[PBE0-D4//rev-vdW-DF2] solid Ta(acac)(OEt)4, molecular crystal, space group P21/c, 4 formula units per primitive cell (remark: the same calculation in rev-vdW-DF2 missed its lab check on differences between like compounds): magnitude of the static lattice energy (vibrations neglected) = 110.6 kJ/mol, sublimation enthalpy at 298 K from the static energy with a −2RT correction = 105.7 kJ/mol, ΔE_disp (D4 part of the static sublimation energy) = 109.2 kJ/mol
[rev-vdW-DF2] MoO adsorbed on Mo(321) with an Si precoverage of 16.2 nm⁻², 1.11 nm² cell: net QTAIM charge on the adsorbate = -0.75 e, ΔWF on adsorption = -0.02 eV, largest harmonic frequency of the adsorbed species = 613 cm-1
[r²SCAN-D4/SMD//B3LYP-D4] aqueous cleavage of the Ti-N bond of Ti(NH2)3-NHTi(NH2)3 (a cluster model of a nitrogen-rich nitride of Ti) by acid hydrolysis with H3O⁺, 3 further explicit waters, etchant at 1 mol/L, hydrolysis (remark: this method missed its lab check; includes the metal's uptake of water; the metal may hold too few waters; forms with a further bridge, which can be much lower, were left out): G_rel of the reactant complex (RC) at 25 °C, with the infinitely separated reactants set to zero = -434.1 kJ/mol, Gibbs energy of the activated complex for titanium–nitrogen bond rupture minus that of the isolated reactants at 25 °C = -387.1 kJ/mol, Gibbs free energy change from the separated reactants to the product complex at 25 °C = -434.6 kJ/mol
[r²SCAN + Boltzmann transport with a constant mean free path] La₃RuI₃ (space group P2₁/m, No. 11), r2SCAN structure, axes b < a < c (remark: this method missed its lab check; without dispersion, so weakly bound layers or chains may lie too far apart; its Fermi surface is small, so slight doping could change this greatly; it has a gap, or nearly one, in some functional, so may be no metal; so anisotropic that a polycrystal's value can lie far from the mean): effective carrier density derived from the magnitude of the averaged Hall coefficient at 295 K = 0.0146 ×10²² cm⁻³, μ_Hall/ℓ (T = 295 K, MFP ℓ in nm) = 19.2 cm² V⁻¹ s⁻¹
[rev-vdW-DF2] CH3CHCH adsorbed on Al-terminated θ-CuAl2(001): net QTAIM charge on the adsorbate = -2.00 e, ΔWF on adsorption, 1.46 nm² per adsorbate = 0.05 eV, largest harmonic frequency of the adsorbed species = 2969 cm-1
[scalar-relativistic LDA] single gas-phase pair of neutral N and Si atoms, lowest electronic state found, relative to the separate atoms (remark: not checked against measurements): potential energy of interaction with the atoms 0.1 Å apart = 7475.9 eV, potential energy of interaction with the atoms 0.125 Å apart = 5249.8 eV, potential energy of interaction with the atoms 0.2 Å apart = 2351.1 eV, potential energy of interaction with the atoms 0.25 Å apart = 1533.7 eV, potential energy of interaction with the atoms 0.3 Å apart = 1033.4 eV, potential energy of interaction with the atoms 0.35 Å apart = 712.2 eV
[r²SCAN] HfB₂ (space group P6/mmm, No. 191), shear displacement by [0001] across the (11-20) plane, between atomic planes 1.57 Å apart (remark: not checked against measurements): γus (normal relaxation only) = 3542 mJ/m², normalised shear displacement at the peak of the γ-line, out-of-plane relaxation only = 0.37, maximum restoring stress, relaxation along the plane normal only = 48.95 GPa
[scalar-relativistic MP2] single gas-phase pair of neutral Rb and Zr atoms, lowest electronic state found, head-on collision, by centre-of-mass energy (remark: not checked against measurements): minimum internuclear distance at a collision energy of 1 eV = 2.400 Å, minimum internuclear distance at a collision energy of 3 eV = 2.114 Å, minimum internuclear distance at a collision energy of 10 eV = 1.796 Å, minimum internuclear distance at a collision energy of 30 eV = 1.501 Å, minimum internuclear distance at a collision energy of 100 eV = 1.180 Å, minimum internuclear distance at a collision energy of 300 eV = 0.904 Å